DFT results

Ga5AlN3Sb3(010) surface (Cm, No. 8), slab thickness = 11.1 Å; PBEsol; surface energy γ: 0.4 J/m^2
Zr4Al(110) surface (I4/m, No. 87), slab thickness = 5.0 Å; vdW-DF3-opt1 (remark: doubtful: it includes the strain energy of another functional's geometry); surface energy γ: 2.0 J/m^2
Ba3In4Ge2(010) surface (C2/m, No. 12), slab thickness = 9.5 Å; PBEsol; surface energy γ: 0.7 J/m^2
MgSeO4(100) surface (I-4, No. 82), slab thickness = 5.4 Å; N12-SX (remark: doubtful: it includes the strain energy of another functional's geometry); surface energy γ: 0.4 J/m^2